ωB97X-D3(BJ) predicts that the gas-phase ligand transfer Ru(CH2CHCH2)2(1,5-cod) + Si2H6 → RuH(CH2CHCH2)(1,5-cod) + CH2CHCH2SiH2SiH3 (cod: 1,5-cyclooctadiene) has a Ru–H internuclear separation for the new bond in the first-listed product of 1.53 angstrom, a Ru-H Mayer BO (bond formed, product 1) of 0.92, a Hirshfeld charge of Ru in the first product of 0.35 e, a new Si–C bond length in the second product of 1.89 angstrom, a Mayer bond order between the newly bonded Si and C atoms in the second product of 1.04 and a Hirshfeld atomic charge of silicon at the reaction centre in the second product of 0.23 e.